First-principles data

According to DFT (r2SCAN), LaMgCuP2 in P3m1 has a mean longitudinal optical phonon energy of 34 meV.